Simulation summary

Formula & Symmetry & Case & Functional & Remark & Result & expt. \\
\hline
NbWO4 & - & (100) film, about 10 Å thick ({110} on the underlying tetragonal axes) & PBEsol+D3(BJ)-ATM+SOC & - & N(E) within ~0.2 eV of E$_{F}$ 0.464 states/eV per atom & - \\
VWCN & R3m & (11$\bar{2}$0)-oriented surface, film 9.1 angstroms in thickness & PBEsol & - & N(E) within ~0.2 eV of E$_{F}$ 0.606 states/eV per atom & - \\
TiNbSi$_{4}$ & Pmma & (100)-oriented surface, film 5.4 angstroms in thickness & LDA & - & N(E) within ~0.2 eV of E$_{F}$ 0.436 states/eV per atom & - \\
ilmenite TiFeO3 & R-3 & (0001) surface, 9.2 Å film & PBEsol & - & N(E) within ~0.2 eV of E$_{F}$ 0.445 states/eV per atom; spin polarization near the Fermi level -100 %; largest on-site spin moment 3.319 μ_B & - \\
Ta2W2Mo & Cm & (010) surface, 9.0 Å film & PBEsol & - & N(E) within ~0.2 eV of E$_{F}$ 0.758 states/eV per atom & - \\
B2 CoFe & Pm-3m & - & LDA & - & N(E) within ~0.2 eV of E$_{F}$ 0.823 states/eV per atom; ⟨v$_{F}$⟩ 3.479 10⁵ m/s; spin polarization near the Fermi level -60.09 %; largest on-site spin moment 2.742 μ_B & ordered moment = 2.8 μB (for Fe, ordered alloy, approximate, neutron diffraction and magnetization) \\
Sr$_{2}$AuC & - & slab cut parallel to the (001) plane, ~10 Å thick, outermost Au replaced by As & r²SCAN+D3(BJ) & - & N(E) within ~0.2 eV of E$_{F}$ 0.919 states/eV per atom & - \\
TiSnS$_{2}$Se$_{2}$ & P2/m & - & optB86b-vdW & - & N(E) within ~0.2 eV of E$_{F}$ 0.255 states/eV per atom & - \\
Pt$_{3}$Se$_{4}$Te$_{2}$ & P3m1 & - & LDA & - & N(E) within ~0.2 eV of E$_{F}$ 0.340 states/eV per atom & - \\
epsilon-Hf$_{3}$N$_{2}$ & - & (11$\bar{2}$0)-oriented surface, film 6.4 angstroms in thickness & PBEsol & - & N(E) within ~0.2 eV of E$_{F}$ 0.696 states/eV per atom & - \\
Ag & - & (111)-oriented surface, film 7.2 angstroms in thickness & r²SCAN+rVV10 & doubtful & N(E) within ~0.2 eV of E$_{F}$ 0.292 states/eV per atom & - \\
AuSn$_{4}$ & Ccce & (110)-oriented surface, film 11.4 angstroms in thickness & PBE+D3 & doubtful & N(E) within ~0.2 eV of E$_{F}$ 0.446 states/eV per atom & - \\
TaRuN & P4/nmm & (100)-oriented surface, film 7.6 angstroms in thickness & PBE & - & N(E) within ~0.2 eV of E$_{F}$ 0.508 states/eV per atom & - \\
Li$_{3}$Cd & Fm$\bar{3}$m & (110)-oriented surface, film 13.9 angstroms in thickness & PBEsol & - & N(E) within ~0.2 eV of E$_{F}$ 0.487 states/eV per atom & - \\
ordered NiGe$_{0.5}$Si$_{0.5}$ & - & slab cut parallel to the (001) plane, with a thickness of about 12 Å, orientation given in the ordered crystal's own axes & PBE & - & N(E) within ~0.2 eV of E$_{F}$ 0.452 states/eV per atom & - \\
RuNiSi$_{4}$ & C2/m & (100)-oriented surface, film 6.3 angstroms in thickness & PBE & - & N(E) within ~0.2 eV of E$_{F}$ 0.458 states/eV per atom & - \\
WIr & - & (100) film, about 11 Å thick, with Rh for the outermost Ir & LDA & - & N(E) within ~0.2 eV of E$_{F}$ 0.756 states/eV per atom & - \\
CoPt & Pmma & (001)-oriented surface, film 4.6 angstroms in thickness & PBEsol & - & N(E) within ~0.2 eV of E$_{F}$ 1.195 states/eV per atom; spin polarization near the Fermi level -68.62 %; largest on-site spin moment 2.041 μ_B & - \\
TlGaSeTe & R3m & - & LDA & doubtful & N(E) within ~0.2 eV of E$_{F}$ 0.100 states/eV per atom & - \\
VCo2Sn & Fm-3m & (110) surface, 8.4 Å film & PBEsol & - & N(E) within ~0.2 eV of E$_{F}$ 0.865 states/eV per atom; spin polarization near the Fermi level 4.22 %; largest on-site spin moment 0.862 μ_B & - \\
TiMoAl$_{6}$ & C2/m & (010)-oriented surface, film 9.5 angstroms in thickness & r²SCAN+D3(BJ)-ATM & - & N(E) within ~0.2 eV of E$_{F}$ 0.485 states/eV per atom & - \\
PtAg$_{3}$ & Pm$\bar{3}$m & - & PBEsol & - & N(E) within ~0.2 eV of E$_{F}$ 0.337 states/eV per atom; ⟨v$_{F}$⟩ 8.463 10⁵ m/s & - \\
TiRuO$_{4}$ & Cmmm & (010)-oriented surface, film 6.7 angstroms in thickness & PBE & - & N(E) within ~0.2 eV of E$_{F}$ 0.478 states/eV per atom; spin polarization near the Fermi level -36.37 %; largest on-site spin moment 0.882 μ_B & - \\
HfTaNbC$_{3}$ & Imm2 & (010)-oriented surface, film 4.5 angstroms in thickness & r²SCAN+D3(BJ) & - & N(E) within ~0.2 eV of E$_{F}$ 0.370 states/eV per atom & - \\